Simulation summary

RhCo$_{3}$ (Cmc2$_{1}$) | PBE | net magnetic moment μ: 1.45 Bohr magnetons per atom